Computed values

MgZn4S4Se in R3m, uniaxial strain ∥ [0001]: +3% by MACE-MPA-0 (machine-learned potential) -> energy relative to the unstrained cell 6.041 meV/atom, uniaxial stress, positive in tension 3.013 GPa
MgZnTe2 in R3m, -1% uniaxial strain along [11-20] by MACE-MPA-0 (machine-learned potential) -> energy relative to the unstrained cell 0.461 meV/atom, uniaxial stress, positive in tension -0.461 GPa
Co2NiAg in P3m1, uniaxial strain ∥ [0001]: -0.5% by PET-OMat-S (machine-learned potential) -> energy relative to the unstrained cell 0.223 meV/atom, uniaxial stress, positive in tension -1.125 GPa
Mg5Cd3S8 in P222, uniaxial strain ∥ [100]: -1% by DFT-PBEsol -> energy relative to the unstrained cell 0.214 meV/atom, uniaxial stress, positive in tension -0.258 GPa
MnFeCoNi in P2/m, (001) in-plane biaxial strain of -2.25%, no out-of-plane cell relaxation by MEAM (force field) -> energy relative to the unstrained cell 16.96 meV/atom, mean in-plane stress, positive in tension -11.20 GPa
GaB2P3 in Cmc21, +2.4% biaxial strain in the (100) plane, other dimensions held by DFT-PBEsol -> energy relative to the unstrained cell 16.61 meV/atom, mean in-plane stress, positive in tension 7.655 GPa
HfCoNiSi2 in I-4m2, (001) biaxial strain, ε = -1.6% by PET-MAD-S 1.6 (machine-learned potential) -> energy relative to the unstrained cell 5.795 meV/atom, mean in-plane stress, positive in tension -4.509 GPa
TiMoN2 in P-6m2, (10-10) in-plane biaxial strain of -3%, no out-of-plane cell relaxation by PET-OMat-S (machine-learned potential) -> energy relative to the unstrained cell 46.36 meV/atom, mean in-plane stress, positive in tension -26.95 GPa